DFT results

[PBEsol ΔSCF on r²SCAN+rVV10 geometries] NH₂/H-terminated Si(100)-(2×1) (one of each per dimer, all NH₂ on the same side of the dimer row), Cl atom (bonded to Zr; one of 4 alike) of intact adsorbed ZrCl4, coverage = 0.85/nm2 (remark: not checked against measurements): core-level Cl 2p3/2 binding-energy shift (relative to Cl bonded to Zr in gaseous ZrCl4) = -3.32 eV